Simulation summary

Task: estimate the PET-OMat-S+D3(BJ) (machine-learned potential) result for In2Ga2TeSe5 [Cm].
Answer: formation energy from the elements -0.49 eV/atom

Q: What does BEEF-vdW give for Ba2LuPO6 [Fm-3m]?
A: The formation energy from the elements is -2.81 eV/atom.

Q: What does HSE06 give for barium copper oxide (BaCu₂O₂) [I4₁/amd, tetragonal]?
A: The formation energy from the elements is -1.42 eV/atom.

Q: What does OFR2 give for Fe2CoGa [F-43m]?
A: The formation energy from the elements is -0.16 eV/atom.

Q: What does HSE06 give for magnesium tin telluride (MgSnTe₂) [R3̄m, rhombohedral] (remark: doubtful: it includes the strain energy of another functional's geometry)?
A: The formation energy from the elements is -0.59 eV/atom.

Q: What does LDA give for Al₂Au₂CuSc₂Zn [P4̄m2, tetragonal] (remark: doubtful: it includes the strain energy of another functional's geometry)?
A: The formation energy from the elements is -0.60 eV/atom.

Q: What does BEEF-vdW give for GeInSb₂ [R3̄m, rhombohedral]?
A: The formation energy from the elements is 0.12 eV/atom.

Q: What does r²SCAN give for magnesium cadmium zinc telluride (MgCd₂ZnTe₄) [R3m, rhombohedral]?
A: The formation energy from the elements is -0.67 eV/atom.